DFT results

Q: What does PBEsol give for Y2FeAl2Ga4 (I4/mmm)?
A: The energy of mixing from Y2FeGa6 and Y2FeAl6 in the Fm-3m structure is -0.292 meV/atom.

Q: What does HSE06 give for La_Sc (site 1 of 2) in C2 In1 Sc4 Sn1 (P-6m2) (1 out of 16)?
A: The substitution energy is 1.92 eV.

Q: What does vdW-DF2 give for a (10-10) slab of Cu3 Mg1 Zn2 (approximately 11 Å thick, with Ag on the outermost Cu sites)?
A: The work function is 4.18 eV.

Q: What does HSE06 give for Cd5ZnS3Se3 (R3)?
A: The calculated widest gap near the Fermi level is 1.706 eV and the calculated gap between filled and empty levels is 1.706 eV.

Q: What does r2SCAN+rVV10 give for Nb_W (next to 6 Se) in Mo1 S2 Se6 W3 (Cm) (1 out of 6)?
A: The substitution energy is -0.89 eV.

Q: What does r2SCAN give for Ir1 Ru1 Si2 Sr1 (I-4m2)?
A: The lattice constant a is 4.184 Å, the lattice constant c is 10.32 Å, the density is 8.033 g/cm³, the mean distance to the nearest neighbour is 2.560 Å and the shortest distance between two atoms is 2.376 Å.

Task: estimate the N12 result for Hg2 Mg1 S3 (Cmc21) (remark: doubtful: it includes the strain energy of another functional's geometry).
Answer: energy of formation -0.47 eV per atom

Q: What does MS1 give for neutral O_i in Ge4 S1 Se1 Te2 (R3m) (calculated in a cell of 32 atoms) (remark: doubtful: the cells may differ in a second way, such as a distortion that only some of them made, so their differences needn't come from the stated change)?
A: The calculated gap between filled and empty levels is 0.000 eV.

Task: estimate the HSEsol result for the (11-20) face of Co3 Fe1 Pd2 (P3m1) (3.9 Å slab).
Answer: work function 4.46 eV

Task: estimate the r2SCAN result for Cd5ZnS2Se4 (P31m).
Answer: mean electron mass 0.12 electron masses

Q: What does PBEsol give for a (110) film of VCoAs (about 8 Å thick (on the ordered crystal's own axes), with Fe for the outermost Co)?
A: The net moment is 0.14 μB per atom.

Q: What does r2SCAN give for Zr_W in Pt2 W1 (Immm) (1 out of 9)?
A: The lattice constant a is 2.792 Å, the lattice constant b is 3.951 Å, the lattice constant c is 8.355 Å, the mean distance from the doped site to its 12 nearest neighbours is 2.818 Å and the change in volume per atom is 1.269 %.

Task: estimate the r2SCAN result for Pb1 Rh3 (Fmmm).
Answer: bulk modulus 204 GPa

Q: What does vdW-DF-C09 give for Br1 H4 Sb1 (P4/nmm)?
A: The energy of formation is -0.09 eV per atom.

Task: estimate the PBEsol+DMFT result for the (010) surface of Mn2HfWO8 (Cmmm) (3.5 Å film) (remark: not the ground state).
Answer: largest lasting moment of a d shell in the paramagnet 3.961 μB and largest instantaneous moment of a d shell 4.035 μB

Task: estimate the PET-OMat-S+D3(BJ) (machine-learned potential) result for neutral Va_Cd (site 2 of 3) in ordered Cd0.6Hg0.4Te (Cm) (30-site supercell, all Δμ = 0 relative to the elemental phases).
Answer: defect formation energy 1.96 eV